Calculated properties

At the r²SCAN+rVV10 shifted to the HSE06 gap level, C₃H₁₂BN (R3m, no. 160) shows a direct absorption onset at α = 1 μm⁻¹ of 8.09 eV, a calculated absorption onset relative to the band gap of 0.10 eV, a direct absorption onset at α = 10 μm⁻¹ of 8.14 eV, a coefficient of direct absorption for 589 nm light of 0.00 per μm and a maximum theoretical PV efficiency for a 0.5-micrometer-thick absorber (direct absorption only) of 0.0 %. At the DFT-r2SCAN level, Ni₂BaP₂ (I4/mmm, no. 139) shows an average volume of barium atoms by Bader partitioning of 25.2 Å³, an average volume of nickel atoms by Bader partitioning of 12.3 Å³ and an average volume of phosphorus atoms by Bader partitioning of 21.0 Å³.